orthorhombic MgSb$_2$ in Immm
functional: r²SCAN+rVV10
shear modulus: 27 GPa
Young's modulus: 71 GPa